DFT results

hydroxyl-covered monoclinic ZrO2(-111) with a bridging OH density of 4.5 × 10¹⁴ cm⁻², surface Zr atom (bonded to 6 O and H, and to C of the adsorbate; 1.3 Å below the adsorbate-free surface's top heavy atom) beside intact adsorbed InMe3, coverage 0.75 per nm² by r2SCAN on r2SCAN+rVV10 geometries (remark: a bond of the surface opens) → Q_Bader of Zr (ground state) 2.65 e, Bader charge on Zr in the core-hole state, including the charge of the hole 2.66 e
α-Al2O3, complex formed by Zr on the Al site and Zn on the Al site, charge 0, atom: Zr with 6 O at 2.03 to 2.07 Å, part of the defect by DFT-r2SCAN → QTAIM atomic charge of Zr in the ground state 2.65 e
hydroxylated β-Ga2O3(010) surface with 5.8 terminal and 5.8 bridging OH groups per nm², Zr atom (in C6H18N3Zr; bonded to 3 N, and to 4 O of the surface) of the adsorbed product of the step O-H* + Zr(NMe2)4 → O-Zr(NMe2)3* + HNMe2, coverage 0.73 per nm² by r2SCAN on r2SCAN+rVV10 geometries (remark: the product may have lower forms) → Q_Bader of Zr (ground state) 2.51 e, Bader charge on Zr in the core-hole state, including the charge of the hole 2.46 e, adsorbate Bader electron gain in the core-hole state (overstates charge transfer) 0.34